Calculated properties

Crystal  System  Theory  Remark  Segregation energy from a substitutional site in bulk CuAl2 (negative if bound) (most stable site) [eV]
substitutional Ni on Cu sites at the (112)[1-10] symmetric tilt grain boundary of θ-phase CuAl2  one solute atom per 0.83 nm²  r2SCAN meta-GGA  not checked against measurements  -0.29
Si-for-Cu substitution at the coincidence-site-lattice interface of θ-CuAl2(001) (Al-terminated) and TaN(0001) (WC-type, N-terminated)  one solute atom per 1.08 nm², matched at 3:15 surface cells, rotated by 15°, TaN strained by 0.1% and -3.7%  DFT (PBEsol)  not checked against measurements; an idealized interface, with no sites tried inside the TaN  -0.55